Simulation summary

Q: What does vdW-DF2 give for thiophene adsorbed on bare Ru(0001) (coverage 0.99 per nm², intact) (remark: the same calculation in r2SCAN+rVV10 missed its lab check; at best metastable, as a reacted form is lower in r2SCAN+rVV10)?
A: The adsorption energy (negative if bound) is -1.18 eV.

Task: estimate the ωB97M-V//ωB97X-D3(BJ) result for the gas-phase dissociation TeHPh⁻ → TePh⁻ + H (remark: not checked against measurements; the ion is at best metastable).
Answer: dissociation energy at 0 K 0.44 eV

Task: estimate the BEEF-vdW on rescaled rev-vdW-DF2 geometries result for substitutional Sb at a lattice site 2.3 Å below the stepped Mo(321) surface (remark: the same calculation in rev-vdW-DF2 missed its lab check on pure metals).
Answer: substitution energy (Sb taken from gaseous SbH3 minus 3/2 H2, Mo returned to solid Mo) -0.31 eV and segregation energy (from the like site 4.0 Å deep, negative if this site is favored) 0.19 eV

Task: estimate the DFT (r2SCAN) result for the Al–F complex (Al_{Zr}–F_{i}) in monoclinic zirconia in P2_1/c (charge -2, on the O site with 3 Zr at 2.05 to 2.16 Å).
Answer: Bader charge of O (one atom 3.0 Å from the defect's centre) -1.31 e, Bader charge of O (one atom 3.1 Å from the defect's centre) -1.33 e, Bader charge of O (one atom 3.2 Å from the defect's centre) -1.29 e, Bader charge of O (one atom 3.3 Å from the defect's centre) -1.28 e, Bader charge of Zr (one atom 3.4 Å from the defect's centre) 2.68 e and Bader charge of O (one atom 3.5 Å from the defect's centre) -1.28 e

Task: estimate the rev-vdW-DF2 result for CH3F on Ir(111).
Answer: zero-point energy change on adsorption 0.02 eV, net Bader charge on the adsorbate -0.02 e, work function change on adsorption (one adsorbate per 1.03 nm²) -0.52 eV and highest harmonic wavenumber of the adsorbate 3044 cm-1

Task: estimate the B2GP-PLYP-D3(BJ)//ωB97X-D3(BJ) result for the PH2 + Br⁺ + 2e⁻ channel in the electron ionization of gas-phase PH2Br (remark: not checked against measurements).
Answer: thermochemical threshold energy at 0 K 14.31 eV

Q: What does HSE06 on r2SCAN geometries give for a Zn atom (bonded to 5 O; 2.59 Å from the defect) at interstitial H (charge -1; as a hydroxyl; nearest metals Zn at 2.3 Å, Zn at 2.6 Å, Zn at 2.6 Å, In at 2.7 Å and Zn at 2.9 Å) in InGaZnO4 quenched into the amorphous state at 3 K ps⁻¹ (remark: such values missed their lab check; a learned potential made the glass; metals trap two of the electrons, and in HSE06 such forms are almost never as stable as charge +1; includes a lasting rearrangement of the glass)?
A: The quadrupole coupling C_Q of ⁶⁷Zn is 7.2 MHz.

Q: What does B2GP-PLYP-D3(BJ)//ωB97X-D3(BJ) give for the gas-phase dissociative electron attachment e⁻ + SnMeCl2 → SnCl2 + CH3⁻ (remark: not checked against measurements)?
A: The thermochemical threshold energy at 0 K is 0.91 eV.

Task: estimate the PBE0-D3(BJ)/SMD//B3LYP-D4 result for the aqueous reaction Zn(OH)(H2O)2-OZn(OH)(H2O)2 + H3PO4 (Zn-O scission, cluster model of In, Ga, Zn or Sn oxide, e.g. IGZO, ITO) (3 further explicit waters, etchant at 1 mol/L, a path on which the metal first binds the new group) (remark: this method missed its lab check; in ωB97M-V/SMD it lies below a neighboring minimum, so is no barrier from that side; includes the metal's uptake of water; the metal may hold too few waters; forms with a further bridge, which can be much lower, were left out).
Answer: Gibbs energy of the first transition state relative to the separated reactants (Zn-O forms, 25 °C) -67.1 kJ/mol

Q: What does ωB97M-V/C-PCM//B3LYP-D4 give for the aqueous cleavage of the Si-F bond of SiF3-F by NH3 (3 further explicit waters, etchant at 1 mol/L, associative path) (remark: this method missed its lab check; the change with temperature is unreliable)?
A: The log10 of the Eyring rate per bond in s⁻¹ (80 °C, 1 mol/L of etchant) is 0.7.

Task: estimate the r2SCAN+rVV10 result for the etch reaction AlF3(s) + 2 CH4(g) → AlF(CH3)2(g) + 2 HF(g) of AlF3 in its bulk form in R-3c.
Answer: overall reaction energy per atom removed 7.23 eV

Q: What does r2SCAN+rVV10 give for the ligand transfer F* + SiHCl(CH3)2 → Cl* + SiHF(CH3)2, which hands Cl to a top Si atom (originally bonded to 3 O and 1 F) on α-cristobalite SiO2(101) with 4.9 F per nm² (1.63 nm² cell) (remark: this method missed its lab check on barriers)?
A: The activation barrier (from the adsorbed state) is 1.90 eV, the transition-state energy (relative to the separated reactants) is 1.48 eV, the reverse barrier (from the adsorbed products) is 1.63 eV and the overall barrier (largest rise from any state to a later one, desorption included) is 1.90 eV.

Q: What does HSE06 on r2SCAN geometries give for an O atom (bonded to 2 In and 1 Ga; 3.57 Å from the defect) at an O vacancy (charge 0; the missing O was bonded to 3 In; nearest metals In at 1.8 Å, In at 2.0 Å, In at 2.6 Å, Ga at 3.4 Å and Ga at 4.0 Å) in amorphous In-Ga-Zn oxide (In:Ga:Zn = 1:2:1) (remark: such values missed their lab check; a learned potential made the glass; includes a lasting rearrangement of the glass)?
A: The quadrupole coupling C_Q of ¹⁷O is 4.96 MHz.

Task: estimate the PBE0-D3(BJ) on r2SCAN+rVV10 geometries result for the reaction Si-O + NH3 → Si-NH2 + H-O of one molecule with one Si-O bond in organosilicate glass (SiCOH) with CH2 as a quarter of its bridges (modelled as Si32C16O48H32) (lowest found in a search over such bonds) (remark: the same calculation in r2SCAN+rVV10 missed its lab check on reaction energies; the glass is a bond-switching model).
Answer: reaction energy (from the free gas and the empty glass, negative if favourable) 0.16 eV

Q: What does binary-encounter-Bethe (BEB) theory on Hartree-Fock orbitals with an ωB97M-V threshold give for gaseous RhCp(CNMe) (name: (cyclopentadienyl)(methyl isocyanide)rhodium) (remark: not checked against measurements; Hartree-Fock's electronic state may differ from DFT's; a ground state's spin is unsure)?
A: The total electron-impact ionization cross section at 50 eV is 22.1 Å², the total electron-impact ionization cross section at 70 eV is 23.4 Å², the total electron-impact ionization cross section at 100 eV is 22.8 Å², the total electron-impact ionization cross section at 200 eV is 18.3 Å², the total electron-impact ionization cross section at 500 eV is 10.9 Å² and the total electron-impact ionization cross section at 1000 eV is 6.62 Å².

Task: estimate the DFT-PBEsol result for wurtzite ZnO with 8.33% Ca on the cation sublattice ((0001) film at 0% biaxial strain, one quasi-random Zn44Ca4O48 cell) (remark: not checked against measurements).
Answer: static permittivity perpendicular to c (at fixed strain) 9.56 and static permittivity along c (at fixed strain) 10.71

Task: estimate the PBEsol on rescaled r2SCAN geometries (VASP) result for Y substituting for Ga at the (110) antiphase boundary in GaP (gallium phosphide) in F-43m (after sliding sideways from the ideal structure, charge 0, relative to its site in the bulk) (remark: not checked against measurements; the reference site may not be converged).
Answer: site energy (0.9 Å from the fault's middle, beside 3 P and 1 Ga) 0.468 eV and site energy (2.9 Å from the fault's middle, beside 4 P) -0.269 eV

Task: estimate the rev-vdW-DF2 result for SiF2N(CH3)2 bound to the silicon-terminated (10-11) face of hexagonal-phase MoSi2.
Answer: net Bader charge on the adsorbate -0.45 e, work function change on adsorption (one adsorbate per 1.07 nm²) -0.44 eV and highest harmonic wavenumber of the adsorbate 3055 cm-1

Task: estimate the r2SCAN ΔSCF on r2SCAN+rVV10 geometries result for a surface O atom (bonded to Zn, and to Zr of the adsorbate; 0.5 Å above the adsorbate-free surface's top heavy atom) beside the adsorbed product of the step O-H* + ZrCl4 → O-ZrCl3* + HCl on hydroxyl-covered wurtzite-type ZnO(0001) bearing 5.6 bridge-bonded OH groups per square nanometer (coverage 0.92 per nm²) (remark: its lab check passed, but had no case like this; the slab has an unscreened polarization field; the slab's own field lowers the top's lines by roughly 0.2 eV against the substrate's; the product may have lower forms).
Answer: core-level O 1s binding energy (from the vacuum level of the adsorbate-free surface, calibrated to one measured line) 532.85 eV, core-level O 1s binding-energy shift (relative to the substrate's own line) -0.43 eV and initial-state part of the O 1s shift (relative to the substrate's own line) -0.61 eV

Q: What does DFT (r2SCAN) give for a free-standing [111] NW (diameter 0.56 nm) of Ag (silver) in Fm-3m (10 atoms per repeat) (remark: not checked against measurements; partly reconstructed from the ideal cut)?
A: The excess energy over the bulk crystal (0 K) is 0.865 eV/atom and the excess energy per nominal surface area (0 K) is 1.12 J/m².

Task: estimate the hybrid DFT (HSE06) result for substitutional Mn on the Mo site in freestanding 2H-MoSe2 monolayer.
Answer: most stable charge with Fermi level in mid gap 0.00 e, highest stable charge 1 e and lowest stable charge -1 e

Task: estimate the rev-vdW-DF2 + harmonic transition-state theory result for O ingress at the Si-terminated (111) face of TiSi2 (C54) (axes a < b < c, the most weakly bound atom of an adsorbed layer of 10.3 O atoms/nm² (7 per cell), with the others left on the surface, from its most stable site up to 2.15 Å deep to that 2.15 to 4.3 Å deep) (remark: not checked against measurements; the clean surface is partly reconstructed; metastable, as a structure with another adatom moved lies lower; rough, as the saddle is mainly a motion of other atoms).
Answer: log10 of the rate constant in s⁻¹ (200 °C) -7.1, log10 of the rate constant in s⁻¹ (300 °C) -3.6 and log10 of the rate constant in s⁻¹ (400 °C) -1.2

Q: What does transition-state theory on rev-vdW-DF2//r2SCAN+rVV10 give for the reaction O-H* + (O)2GaEt* → (O)3Ga* + C2H6 (later ligand exchange; following O-H* + GaEt3 → O-GaEt2* + C2H6 and then O-H* + O-GaEt2* → (O)2GaEt* + C2H6; the grafted Ga is bonded to two O and two OH of the surface) on hydroxylated beta-Ga2O3 (010) surface with 5.8 terminal and 5.8 bridging OH groups per square nanometre (1.37 nm² cell) (remark: r2SCAN+rVV10 missed its lab check on barriers)?
A: The log10 of the rate constant of crossing the barrier in s⁻¹ (100 °C) is -6.1, the log10 of the rate constant of crossing the barrier in s⁻¹ (200 °C) is -2.1, the log10 of the rate constant of crossing the barrier in s⁻¹ (300 °C) is 0.5 and the log10 of the rate constant of crossing the barrier in s⁻¹ (400 °C) is 2.4.

Q: What does CCSD(T)//ωB97X-D3(BJ) give for the removal of one bromine atom from an isolated GeHBr2 molecule to leave GeHBr (remark: not checked against measurements)?
A: The bond dissociation energy at 0 K is 1.95 eV.